| compound | space group | method | remark | heat of formation [eV atom⁻¹] |
|---|---|---|---|---|
| tetragonal Cs2SnBr4I2 | I4/mmm | BEEF-vdW | - | -1.37 |
| tetragonal lanthanum orthoantimonate (LaSbO4) | I41/a | SCAN | doubtful: it includes the strain energy of another functional's geometry | -2.60 |
| RuP4 | C2221 | r²SCAN+D3(BJ) | - | -0.53 |
| cubic TiPdCuIn | F-43m | RPA@r²SCAN | - | -0.43 |
| monoclinic YMn3Zn9 | C2/m | SevenNet-0 (machine-learned potential) | not the ground state | -0.12 |
| tetragonal SrAg4 | I4/mmm | HSE06 | doubtful: it includes the strain energy of another functional's geometry | -0.11 |
| TaAl2 | Fddd | HSE06 | - | -0.12 |
| BaCaHgP2 | Cmc21 | PET-OMat-S (machine-learned potential) | - | -0.85 |
| orthorhombic SrAg3 | Pmmn | HSE06 | - | -0.17 |
| tetragonal Co3IrNi4 | P4/mmm | MACE-MPA-0 (machine-learned potential) | - | 0.06 |
| AuBiTe | C2/c | r²SCAN+SOC | doubtful: it includes the strain energy of another functional's geometry | -0.10 |
| monoclinic Sc5Ga3N8 | P2/m | mBEEF | doubtful: it includes the strain energy of another functional's geometry | -1.30 |